crystal  system  theory  remark  result
amorphous phase of InGaZnO₄ (3 K/ps quench)  O atom (bonded to 1 In and 3 Ga; 3.97 Å from the defect) at interstitial H (charge +1; as a hydroxyl; nearest metals Ga at 2.4 Å, In at 2.6 Å, Zn at 2.7 Å, Zn at 2.7 Å and Ga at 2.9 Å)  r2SCAN  not checked against measurements; a learned potential made the glass; without the cell's charged background, about 0.2 eV higher per unit of positive charge; with the core hole its sign may differ  O 1s XPS binding energy shift (initial-state approximation) referenced to the mean of all O sites in the defect-free film -0.12 eV; initial-state ΔBE(O 1s) vs. the same atom without the defect 0.12 eV
α-cristobalite SiO2(101) with 4.9 single silanols per nm²  N atom (in C6H17HfN2Se; bonded to 2 C and Hf; one of 2 alike) of the adsorbed product of the step O-Hf(NEtMe)3* + H2Se → O-Hf(NEtMe)2(SeH)* + HNEtMe (earlier: Hf(NEtMe)4 binds at O-H and loses NEtMe as HNEtMe), coverage 0.61 per nm²  r2SCAN ΔSCF on r2SCAN+rVV10 geometries  not checked against measurements; the product may have lower forms  N 1s core-level shift relative to N bonded to 2 C and one Hf in gas-phase Hf(NEtMe)4 0.00 eV; N 1s core-level shift in the initial-state approximation, referenced to N bonded to 2 C and one Hf in the free Hf(NEtMe)4 molecule 0.58 eV; relaxation contribution to the N 1s chemical shift, referenced to N bonded to 2 C and one Hf in the free Hf(NEtMe)4 molecule -0.58 eV
In₂O₃ (cubic, Ia-3) with a substitutional Tl content of 9.5×10²⁰/cm³ (3.12% of In lattice sites)  neutral dopant in a periodic supercell, site coordinated by 6 O, undoped r2SCAN lattice parameters, site symmetry 2, without SOC  TASK on r2SCAN geometries  the same calculation in HSE06 missed its lab check; another form is close in energy, and other methods may prefer it; other states lie between the host-like edges  calculated Δ(EC − EV) on doping for the host-like band edges -0.132 eV
hydroxylated monoclinic HfO2(-111), with 2.3 terminal OH and 2.3 bridging OH per nm²  band of the Hf-Cl stretch of Cl bonded to Hf (mixed with the skeletal bend at Hf bonded to three Cl and three O; skeletal bend at Hf bonded to Cl and six O; one mode per cell) at the reacting site before the step O-H* + O-HfCl3* → (O)2HfCl2* + HCl (earlier: HfCl4 binds at O-H and loses Cl as HCl), 1.3 nm² cell  rev-vdW-DF2  such values missed their lab check in r2SCAN+rVV10; less sure, as it couples to atoms that were held  harmonic vibrational frequency 349 1/cm
bare Al(111)  Si atom (in Cl3Si; bonded to 3 Cl, and to Al of the surface) of reacted SiCl4 (split into Cl3Si (on Al) and Cl (on Al)), coverage 0.91 per nm²  r2SCAN ΔSCF on r2SCAN+rVV10 geometries  its lab check passed, but had no case like this; other products may be lower  BE(Si 2p3/2) relative to the Fermi edge with single-line experimental calibration 101.69 eV
gas-phase reaction Ta(NEt)Me3 → Ta(NEt)Me2 + Me  -  r2SCAN-D4//PBE0-D3(BJ)  -  bond dissociation enthalpy at 298 K 320.4 kJ/mol
polar orthorhombic (Pca21) Hf0.5Zr0.5O2 with Y on 12.5% of the cation sites and compensating vacancies on 3.12% of the O sites  (001) film at 0% biaxial strain, one quasi-random Hf14Zr14Y4O62 cell  r2SCAN+rVV10  -  volume per cation site 34.21 Å³; d_polar, anion average, referenced to fluorite sites 0.237 Å; average biaxial film stress σf (compressive negative) 0.0 GPa
freestanding (110)-oriented Hf₀.₅Zr₀.₅O₂ thin film 8 cation layers thick, cut from the ferroelectric orthorhombic Pca2_1 phase  alternating hafnium and zirconium planes, polar along c, oxygen atoms added in peroxide form, 3 for every 37 Å² of each face  r2SCAN+rVV10  not checked against measurements  surface formation energy (mean of both faces, relative to the crystal and free O2 at 0 K) 2.50 J/m^2; E_rel w.r.t. monoclinic P21/c bulk and O₂(g) at 0 K 756.5 meV per cation; energy of the uncleaved crystal above the bulk monoclinic phase (space group P21/c) 39.3 meV per cation; energy change on O₂ uptake by the bare film to form peroxide, per oxygen atom added (negative if favored) 0.409 eV; absolute vacuum-level difference between the two surfaces 0.40 eV; ΔIP vs. bare film (bulk VBM reference, mean of both surfaces) 2.79 eV
O_i defect in amorphous In-Ga-Zn oxide, cation ratio In:Ga:Zn = 3:1:2  EF = E_CBM, μ_O = ½E(O₂), peroxide site, bond lengths at q = 0: O(1)–Ga 1.89 Å, O(1)–In 2.25 Å, O(2)–In 2.29 and 2.31 Å  HSE06 (relaxed in HSE06)  a learned potential made the glass; not checked against measurements, and a related check on crystals missed; one site in one model; a lower form of another sort isn't counted  energy of formation for charge state -1 0.89 eV
gas-phase reaction Cu(hfac)2(PH3) → Cu(hfac)2 + PH3  hfac: hexafluoroacetylacetonato  ωB97M-V//PBE0-D3(BJ)  this method missed its lab check  bond dissociation enthalpy at 298 K 25.8 kJ/mol; ΔG (298 K, 1 bar) -7 kJ/mol; ΔG (500 K, 1 bar) -32 kJ/mol; ΔG (700 K, 1 bar) -56 kJ/mol
C₂H₄(ads) → 2 CH₂(ads) on W(110)  -  harmonic transition-state theory on rev-vdW-DF2  this method missed its lab check on barriers  log₁₀ of the forward rate constant kf (s⁻¹) at 200 °C 5.3; log₁₀ of the forward rate constant kf (s⁻¹) at 300 °C 6.7; log₁₀ of the forward rate constant kf (s⁻¹) at 400 °C 7.7; log10 of the reverse rate coefficient in s⁻¹ per surface site at 300 °C, for unit coverages of the reacting species 1.7; log10 of the probability of reaction per surface impingement from the gas at 300 °C 0.0
reaction Ir(acac)* + H* → Ir* + Hacac* on Ir(211)  Hacac: acetylacetone (enol), acac: acetylacetonate  rev-vdW-DF2  this method puts whole depositions too far uphill  ΔE_rxn (species adsorbed separately) 0.44 eV
Nb₂O₅ in non-crystalline form  reaction Nb-O + H2O → Nb-OH + H-O of one molecule with one Nb-O bond, single typical site: bond length 1.91 Å, Nb under attack with 5 O neighbors, departing O with 2 Nb neighbors and a bond angle of 151°  r2SCAN+rVV10  a learned potential made the glass; other bonds change too  change in zero-point energy on forming the prereaction complex from the gas-phase molecule and the empty glass 0.10 eV
hydroxylated α-Al₂O₃(0001) surface with 15.3 bridging OH groups per nm²  Si atom (in C3H9Si; bonded to 3 C, and to O of the surface) of the adsorbed product of the step O-H* + SiMe3Cl → O-SiMe3* + HCl, surface coverage 0.73 nm⁻²  PBEsol ΔSCF on r2SCAN+rVV10 geometries  not checked against measurements; the product may have lower forms  Si 2p3/2 BE shift referenced to Si attached to 3 C and one Cl in chlorotrimethylsilane vapor -2.01 eV
aqueous conversion of [MoCl(OH)3(H2O)2] (distorted octahedral, triplet) to [MoCl(OH)3(H2O)] (trigonal bipyramidal, triplet)  reaction balanced with liquid water  PBE0-D3(BJ)/SMD//B3LYP-D4 with no outer waters  not checked against measurements  standard free energy change ΔG° at 25 °C -6.1 kJ/mol
Sc in place of Hf at the 180° domain wall on (010) in polar orthorhombic (Pca21) Hf0.5Zr0.5O2  with the tetragonal pattern reversed and the polar layers in register, which is locally Pbca, cations ordered in planes that alternate along c, charge -1, defect at (0, 0, 0) of the non-polar parent's cell, one defect per 53 Å² of wall, wall moving with oxygen crossing the cation plane  r2SCAN+rVV10  not checked against measurements  pristine-wall migration barrier for the same area of wall 0.743 eV